{"formula": "Ca6Bi2S3", "sg": "C2/m, no. 12", "case": "(131) face", "xc": "r²SCAN+rVV10", "γ_surf [J m-2]": 0.5}
{"formula": "NiIrGe2", "sg": "Pmc2_1, no. 26", "case": "(010) face, treated as non-magnetic", "xc": "r²SCAN+rVV10", "γ_surf [J m-2]": 2.0}
{"formula": "TbCu4Ag", "sg": "F-43m, no. 216", "case": "(110) face", "xc": "r2SCAN", "γ_surf [J m-2]": 1.6}
{"formula": "BaNdFeO4", "sg": "Pnma, no. 62", "case": "(101) face", "xc": "r²SCAN+U", "γ_surf [J m-2]": 1.2}
{"formula": "SrLaSiO3N", "sg": "Pnma, no. 62", "case": "(010) face", "xc": "r2SCAN", "γ_surf [J m-2]": 1.0}
{"formula": "Cu3AsS4", "sg": "Pmn2_1, no. 31", "case": "(010) face", "xc": "r²SCAN+rVV10", "γ_surf [J m-2]": 0.5}
{"formula": "HgZn2BeTe4", "sg": "P-42m, no. 111", "case": "(101) face", "xc": "r²SCAN+rVV10", "γ_surf [J m-2]": 0.4}
{"formula": "PtIn", "sg": "P2_13, no. 198", "case": "(100) face", "xc": "r2SCAN", "γ_surf [J m-2]": 0.9}
{"formula": "Li2CuGa4", "sg": "P4/mmm, no. 123", "case": "(110) face", "xc": "r2SCAN", "γ_surf [J m-2]": 0.7}
{"formula": "KBaSiTe3", "sg": "C2/m", "case": "(33-1) surface", "xc": "r2SCAN", "γ_surf [J m-2]": 0.3}
{"formula": "NbAl", "sg": "Cmmm", "case": "(100) surface", "xc": "r2SCAN", "γ_surf [J m-2]": 2.1}
{"formula": "Y3Ge4", "sg": "Cmcm", "case": "(021) surface", "xc": "r²SCAN+rVV10", "γ_surf [J m-2]": 1.2}